ordered Ba0.5Sr0.5TiO3 (Fm-3m, no. 225) by B3LYP -> calculated band gap 3.5 eV [lab value: Ba0.5Sr0.5TiO3 (alloy, Pm-3m): optical gap = 3.96 eV (film)]
Cs2Hg6S7 (cesium mercury sulfide) (P42nm, no. 102), based on the r²SCAN-rVV10 crystal structure by TASK -> calculated band gap 1.5 eV [lab value: band gap = 1.64 eV (direct)]
orthorhombic silicon disulfide by DFT-PBEsol -> calculated band gap 2.8 eV
gadolinium calcium oxoborate (Cm, no. 8) by r2SCAN+rVV10 -> calculated band gap 5.0 eV
K2CuIn3Se6 (potassium copper indium selenide) (C2/c, no. 15), based on the r²SCAN-rVV10 crystal structure by mBJ -> calculated band gap 1.5 eV
beta-ruthenium tetraphosphide (P-1, no. 2), r²SCAN-relaxed geometry by G0W0 from HSE06 -> calculated band gap 1.9 eV [lab value: band gap = 0.64 eV (h, triclinic, powder, 400 to 550 K, thermal gap, twice the resistivity activation energy, resistivity vs temperature)]
phenacite-type zinc germanate, r²SCAN-relaxed geometry by G0W0 from r2SCAN -> calculated band gap 4.9 eV [lab value: band gap = 4.6 eV (willemite)]
α-InCl (P213), on the r2SCAN+rVV10 structure by r2SCANh -> calculated band gap 2.7 eV